## strontium calcium oxide SrCaO2 (P-6m2), (11-20) slab, 3.4 Å film
HSE06+D3(BJ) results
calculated band gap: 1.4 eV

## Bi2Sb2SeTe5 (C2/m), two-dimensional crystal, 2 layers
r2SCAN+rVV10 results
calculated smallest direct gap: 0.637 eV

## manganese tungsten oxide MnWO4 (P2/c), (0 0 1) slab, 7.5 Å film
PBE+U results
ionization potential: 6.1 eV

## titanium nitride TiN, (1 1 0) slab, 7.5 Å film
DFT-PBE results
mean distance to the nearest neighbour: 2.029 Å
distance between the film's outermost nuclei: 5.936 Å
shortest distance between two atoms: 1.984 Å

## orthorhombic Bi2Se3
vdW-DF2 results
remark: doubtful: it includes the strain energy of another functional's geometry
formation energy: -0.3 eV per atom
observed: Bi2Se3 (R-3m): formation enthalpy = -140.2 kJ/mol (298 K)

## Li5TlIn (R3m), Sn substituting for Tl, 1 in 4
DFT (LDA) results
density of states within about 0.4 eV of the Fermi level: 0.305 states/eV per atom

## lutetium osmium silicide LuOs2Si2 (I4/mmm), (1 0 0) slab, 6.2 Å film
DFT-PBEsol results
surface energy: 2.7 J/m²

## willemite-II Si3N4, neutral V_N defect, 28-atom cell
WC results
net spin moment of the cell: 1 μB
largest spin moment on one atom: 0.099 μB

## rock-salt BaTe (Fm-3m), (110) surface, 14.7 Å film
HSEsol results
calculated smallest direct gap: 2.042 eV

## In4Ga2AsP5 (Cm)
DFT-PBEsol results
remark: doubtful: it relaxed to a cell whose proportions differ from the given one's by over 8%
hole mass (harmonic mean over directions): 0.126 m_e
energy of mixing from In2GaP3 and In2GaAs3 in the Imm2 structure: -0.315 meV/atom

## intermetallic Co2NiCu2 (Immm), (0 0 1) slab, 12.4 Å film
MACE-MPA-0 (machine-learned potential) results
surface energy: 2.8 J/m²

## ruthenium cobalt silicide RuCoSi2 (P4/mmm), (1 1 0) slab, 8.1 Å film
DFT-PBEsol results
mean distance to the nearest neighbour: 2.354 Å
distance between the film's outermost nuclei: 6.175 Å
shortest distance between two atoms: 2.248 Å